Formula	Symmetry	System	Theory	Remark	Surface energy [J/m²]
Y2AuAlO5	P31m	(11-21) surface	r2SCAN meta-GGA	may be polar	1.18
TaPt	Pmma	(100)-oriented surface	r2SCAN meta-GGA	-	2.40
chalcopyrite BeSiAs2	I-42d	(101) surface	r2SCAN+rVV10	-	1.22
La3CuSiS7	P63	(10-10)-oriented surface	r2SCAN meta-GGA	-	0.66
Cu2HfO3	Cm	(11-1)-oriented surface	r2SCAN meta-GGA	may be polar	1.00
La3BiO3	Pnnm	(100)-oriented surface	r2SCAN meta-GGA	-	0.73
Ag2CdSiTeSe3	Cm	(001)-oriented surface	r2SCAN+rVV10	may be polar	0.88
WC-type HfS	P-6m2	(10-12) surface	r2SCAN+rVV10	-	2.01